Simulation summary

When CaSiSr (space group F-43m, cubic) is calculated with HSE06, the calculated band gap is 0.92 eV.

We ran SevenNet-l3i5 (machine-learned potential) on AlAsBi3In3 (space group Pmm2, orthorhombic) and found that its volume is 35.7 Å³/atom.

We ran r²SCAN on Cs2Pd3Se4 (space group Fmmm, orthorhombic) and found that its mean electronic relative permittivity is 6.495 and its long-wavelength refractive index (mean over directions) is 2.549.

When Pt3Ti8Zn (space group C2/m, monoclinic) is calculated with PBEsol, the volume is 15.5 Å³/atom.